{"compound": "atomic H on the ferromagnetic Ni(111) surface", "system": "the most weakly bound atom of an adsorbed layer of 10.5 H atoms/nm² (5 per cell), with the others left on the surface, most stable site", "method": "rev-vdW-DF2", "height of H above the clean surface's top atoms [Å]": 0.94, "distance from H to the nearest Ni [Å]": 1.69, "distance from H to the nearest other H of the layer [Å]": 2.56, "Bader charge of H [e]": -0.20, "change in the slab's magnetic moment [μB]": -2.3}